Simulation summary

epsilon-gallium(II) telluride [P-6m2, hexagonal], nanosheet, 3-layer slab by r2SCAN+D4 => electron affinity χ 4.02 eV